DFT results

* copper indium sulfide (CuInS2), (010) slab, thickness ≈ 8 Å, indices referred to the ordered cell, Te substituted for the outermost S: DFT (r2SCAN) theoretical smallest direct gap 1.245 eV
* HfFe2Si2(010) (Pbcm), 3.5 Å slab: TM (remark: doubtful) net magnetic moment 0.19 μB/atom
* Ga3S4 (I41/amd), Zn substituting for Ga (4-fold site), 1 in 12: OFR2 density of states within about 0.4 eV of the Fermi level 0.228 states/eV per atom
* Zn7SSe6 (Imm2): DD-r2SCANH theoretical widest gap near the Fermi level 2.769 eV, theoretical gap between filled and empty levels 2.769 eV
* AgZr3 (Pm-3n), Ag-site Pd, dopant: Pd, 25%: AM05+SOC density of states within about 0.4 eV of the Fermi level 1.185 states/eV per atom
* Zn3Cu2Ni(10-10) (P-3m1), 10.6 Å slab: BEEF-vdW (remark: doubtful) density of states within about 0.2 eV of the Fermi level 0.376 states/eV per atom
* copper germanium sulfide (Cu2GeS3) (Cmc21), (010) surface, 9.6 Å slab: hybrid DFT (HSE06) ionization energy 5.72 eV
* Ag4Pd5Pt(110) (P4/mmm), 7.9 Å slab: HSE12s (remark: doubtful: it includes the strain energy of another functional's geometry) surface energy 1.15 J/m2
* Al2AuBaGe (I4mm), Ge-site As, 1/5 substitution: hybrid DFT (HSE06) substitution energy -0.50 eV
* lead sesquioxide (Pb2O3), (001) slab, thickness of about 9 Å, with substitution of the outermost Pb by Ge: DFT (PBEsol) ionization energy 5.63 eV
* SnPb4Se4Te(11-20) (R-3m), 8.7 Å slab: hybrid DFT (HSE06) electron affinity 3.42 eV
* Ni4TaZr (F-43m): RPA@PBEsol (remark: doubtful: it includes the strain energy of another functional's geometry) formation energy -0.27 eV/atom
* BiIn2GaS6 (P21/m), (010) surface, 5.7 Å film: hybrid DFT (HSE06) electron affinity 4.11 eV
* InTi3N2 (P63/mmc), neutral missing In atom, relative to the pure elements, supercell of 48 atoms: PET-OMat-S (machine-learned potential) formation energy 1.64 eV
* Mg2CdZnO4 (I-42m), (100) surface, 9.4 Å film: MACE-MPA-0 (machine-learned potential) surface energy 2.05 J/m2
* LaScO3 (P21/m), (001) surface, 12.8 Å film: DFT (PBEsol) electron affinity 1.81 eV